DFT results

| Compound | Symmetry | Case | Theory | Remark | Result |
|---|---|---|---|---|---|
| ZrSeTe | - | nanosheet | MS-PBEl | doubtful | EA 4.70 eV |
| Ba2CaAu | R3m, No. 160 | rubidium-for-barium substitution (12-fold site), 25% Rb substitution | HISS | - | average DOS within approximately ±0.4 eV of the Fermi level 0.814 states/eV per atom |
| TiNb8 | C2/m, No. 12 | - | r²SCAN | - | average DOS within approximately ±0.4 eV of the Fermi level 1.383 states/eV per atom |
| Ti4In3 | P6_3/m, No. 176 | - | vdW-DF3-opt1 | - | average DOS within approximately ±0.4 eV of the Fermi level 1.087 states/eV per atom |